## As2 Ba2 Ir2 N1 (P-1)
r²SCAN results
remark: metallic, and in good metals electrons carry most of the heat
bulk over shear modulus: 2.40
longitudinal sound speed: 3.64 km/s
transverse sound speed: 1.89 km/s
mean sound speed: 2.11 km/s
Debye temperature: 222 K
minimum lattice thermal conductivity: 0.52 W/(m K)

## In1 Ti2 Zn1 (P4/mmm)
r²SCAN results
unscreened plasma energy of free electrons: 3.48 eV
least unscreened plasma energy over polarisations: 2.07 eV
lowest plasmon: 14.22 eV
sunlight absorbed by an opaque piece: 46 %
daylight through a 10 nm film: 25 %
width of hyperbolic range: 0.00 eV

## Ag1 Sn1 Tm1 (P-62m)
r²SCAN results
interband ε2 (0.5 eV): 17
interband ε2 (0.75 eV): 17
interband ε2 (1 eV): 19
interband ε2 (1.25 eV): 23
interband ε2 (1.5 eV): 23
interband ε2 (2 eV): 19

## F3 Fr1 Zn1 (Pm-3m)
r²SCAN results
mean Bader charge (Fr): 0.94 e
mean Bader charge (Zn): 1.51 e
mean Bader charge (F): -0.82 e